Crystal	Case	Method	Remark	Result
(101) surface of α-cristobalite SiO₂ with 4.9 fluorine atoms per square nanometer	etch step (*O)SiF3 + HCl(g) → *OH + SiClF3(g) (HCl breaking the last Si-O back bond; once the site has reacted with 2 HF), 1.63 nm² supercell	RPBE//r2SCAN+rVV10	not checked against measurements	pre-reaction adsorption energy (negative = favorable) 0.08 eV; overall reaction energy (isolated reactants to isolated products) 0.01 eV; net energy change from separated reactants to separated products at the best site located -0.08 eV; relative energy of the adsorbed product state (separated reactants = 0) 0.23 eV; desorption energy of the gas-phase product -0.22 eV
aqueous conversion of [MoO3(C3H2O4)(H2O)]²⁻ (distorted octahedral, singlet, ligand bound by 2 carboxyl O) to [MoO3(C3H2O4)]²⁻ (trigonal bipyramidal, singlet, ligand bound by 2 carboxyl O)	balanced by liquid water; ligand, in any protonation state: malonate	ωB97M-V/SMD//B3LYP-D4 with no outer waters	not checked against measurements	ΔG°(25 °C) -4.7 kJ/mol